| Compound | Space group | System | Method | Remark | Direction-averaged hole mass mh (harmonic mean) [m₀] | lab value |
|---|---|---|---|---|---|---|
| ScPb2NbO6 | Amm2, #38 | -1% (001) biaxial strain | BLYP | - | 0.619 | - |
| ordered Mg0.5Zn0.5SnO3 | R3, #146 | +3% (11-20) biaxial strain | PBE | doubtful | 2.370 | - |
| C2Si5 | Imma, #74 | - | PBE | - | 0.346 | - |
| rock salt zinc(II) oxide | - | -0.8% (001) biaxial strain | WC | doubtful | 0.751 | unstrained ZnO (wurtzite, P63mc): hole mass 0.59 m_e (single value) |
| ordered ZrS1.5Se0.5 | P3m1, #156 | - | rev-vdW-DF2 | - | 0.305 | - |
| ordered Ba0.5Sr0.5TiO3 | Pm, #6 | - | PBE | doubtful | 1.352 | - |
| Sn2CO6 | C222, #21 | - | revPBE | doubtful | 5.284 | - |
| Zn3GaAlO6 | R3m | - | PBEsol | - | 1.066 | - |